First-principles data

compound; system; theory; remark; ground-state Bader charge of Hf [e]; Bader atomic charge q(Hf) in the core-hole final state, hole charge counted [e]; max–min spread in initial-state Hf 4f7/2 chemical shifts among like atoms [eV]
OH-terminated m-HfO2(-111) (terminal OH: 2.3 nm⁻², bridging OH: 2.3 nm⁻²); "surface Hf atom (bonded to 6 O, and to Cl of the adsorbate; 1.9 Å below the adsorbate-free surface's top heavy atom; one of 2 alike) beside intact adsorbed PCl3, surface concentration Γ = 0.76 nm⁻²"; r2SCAN on r2SCAN+rVV10 geometries; at best metastable, as a reacted form is lower; 2.63; 2.76; 0.07